DFT results

With revTPSS, we obtain for the (010) face of gallium aluminum nitride (GaAlN2) (No. 33) (15.7 Å thick) a VBM depth below vacuum of 5.85 eV.
With r2SCAN+SOC, we obtain for the (10-10) face of rubidium sodium phosphide (Rb2NaP) (No. 194) (13.7 Å thick) a VBM depth below vacuum of 2.23 eV.